With r²SCAN, we obtain for PbTa2O6 in C2/m a total (electronic + ionic) dielectric constant of 26.9. Experiment gives PbTa2O6 (orthorhombic) a static permittivity of 300 (ceramic, 298 K, small-signal, approximate).